Simulation summary

DFT-PBEsol predicts that FePtPd3Ni3 [P-4m2] has a density of electronic states g(E) within roughly 0.4 eV on either side of the Fermi level of 1.226 states/eV per atom, an electron spin polarization in an energy window around E_F of -45.86 % and a largest single-site spin moment (m_max) of 3.146 μB. HSE12s gives Mo substituting for V (site 1 of 2) in LiPVO4F [P-1] (16.7% Mo) (remark: doubtful: differences from other cells or methods may come from unequal k-meshes, smearings or other settings) a largest single-site spin moment (m_max) of 1.975 μB. SevenNet-l3i5 (machine-learned potential) predicts that SmZn2Al2 [I4/mmm] (remark: not the ground state) has an elastic stiffness constant C44 of 25.38 GPa, a Voigt-Reuss-Hill Poisson ratio ν_VRH of 0.359, a longitudinal sound velocity v_l (polycrystalline) of 4.436 km s⁻¹, an aggregate shear-wave velocity V_S of 2.079 km s⁻¹ and a θ_D from the mean sound velocity of 261.0 K. DFT (r2SCAN) predicts that the (010) surface of Ru5Rh [Cm, No. 8] (4.0 Å film) has a nearest-neighbor distance averaged over all atoms of 2.452 Å, a z_max − z_min of the slab's atomic positions of 2.599 Å and a shortest interatomic distance d_min of 2.415 Å. DFT-PBEsol predicts that titanium-site gold (Au_Ti) in D022 TiAl3 (1 in 9) has a substitution energy E_sub of 1.4 eV. PBEsol+SOC gives the (100) surface of UNi2P2 [I4/mmm, No. 139] (7.4 Å film) a work function φ of 3.9 eV. DFT-PBEsol gives Ca2Pd2Au3 [C2/m] an atomic volume of 20 Å3/atom. DFT-PBEsol predicts that the (010) surface of Hf2ZrTiN4 [C2/m, No. 12] (4.7 Å film) has a surface energy σ of 3.1 J m⁻². TM predicts that titanium-site tantalum (Ta_Ti) in Li2TiTeO6 [R3, No. 146] (1 in 4) (remark: doubtful: it includes the strain energy of another functional's geometry) has a substitution energy E_sub of 0.9 eV. hybrid DFT (HSE06) gives the (11-20) surface of BeCdZnTe3 [P3m1, No. 156] (8.5 Å film) a nearest-neighbor distance averaged over all atoms of 2.547 Å, a z_max − z_min of the slab's atomic positions of 7.530 Å and a shortest interatomic distance d_min of 2.375 Å. r²SCAN+rVV10 predicts that neutral antisite platinum on the niobium sublattice (Pt_Nb) in HfNbPtS6 [P3m1, No. 156] (36-atom cell) has a density of electronic states g(E) within roughly 0.4 eV on either side of the Fermi level of 0.216 states/eV per atom. DFT (r2SCAN) predicts that gallium-site antimony (Sb_Ga) in zincblende GaAs (12.5% Sb) has an a of 5.785 Å, a mean dopant–neighbour distance over the 4 closest atoms of 2.706 Å and a per-atom volume change ΔV/V_0 of 6.375 %. DFT-PBEsol predicts that the (100) surface of InAl2As2Sb [I-4m2, No. 119] (8.5 Å film) has a surface energy σ of 0.6 J m⁻². DFT (r2SCAN) predicts that sodium-site potassium (K_Na) in Cs2NaLi3As2 [Pm, No. 6] (1 in 4) has an a of 6.800 Å, a cell parameter along the b axis of 4.644 Å, a unit-cell parameter c of 7.341 Å, a mean dopant–neighbour distance over the 6 closest atoms of 3.222 Å and a per-atom volume change ΔV/V_0 of 0.661 %. HSE12s gives Ca2MgS3 [P-3m1] a calculated max. energy gap near E_F of 3.646 eV and a calculated HOMO-LUMO energy gap ΔE_HL of 3.646 eV. MACE-MPA-0 (machine-learned potential) predicts that BaCoTaO5 [C2/c, No. 15] has an incompressibility of 110 GPa.